Simulation summary

| Crystal | Space group | System | Method | Mean nearest-neighbor separation [Å] | Film thickness t from the outermost nuclear positions [Å] | Closest atom–atom distance [Å] |
|---|---|---|---|---|---|---|
| (10-10)-oriented Ta$_4$W$_5$ surface | P-3m1 | slab thickness = 7.8 Å | DFT-r2SCAN | 2.635 | 6.323 | 2.504 |
| (11-20)-oriented MgPtO$_3$ surface | R3c | slab thickness = 7.7 Å | DFT-r2SCAN | 1.981 | 7.201 | 1.875 |
| (110)-oriented Na$_3$BrI$_2$ surface | I4/mmm | slab thickness = 12.6 Å | DFT-HSE06 | 3.038 | 9.885 | 2.926 |
| Mg4ZnIn5 | P4/mmm | (110) surface, 8.9 Å film | DFT-r2SCAN | 3.062 | 7.084 | 2.859 |